Simulation summary

crystal & space group & method & color coordinate L* & a* coordinate in CIELAB color space & b* & colour coordinate C* (CIELAB) \\
\hline
tetragonal Zn$_3$Au$_4$Nb & No. 123 & r2SCAN & 80 & 0.00 & -2 & 2 \\
triclinic Au$_5$Cu$_2$Pd$_2$ & No. 2 & r2SCAN & 81 & 2 & 6 & 6 \\
monoclinic SnRuCe & No. 12 & r2SCAN & 75 & -1 & 4 & 4 \\
monoclinic Zn$_4$Rh$_2$La$_3$ & No. 12 & r2SCAN & 77 & 0.00 & -1 & 1 \\
Pt2Ag5Au5 & C2/m & r2SCAN & 82 & 1 & 6 & 6 \\
monoclinic Tc$_4$U$_2$La$_3$ & No. 12 & r2SCAN & 80 & 1 & 1 & 2 \\
hexagonal Ga$_9$Ni$_2$Sr & No. 191 & r2SCAN & 86 & 0.00 & 1 & 1 \\
tetragonal CaSbSe$_2$F & No. 129 & r2SCAN+rVV10 & 73 & 8 & 0.00 & 8 \\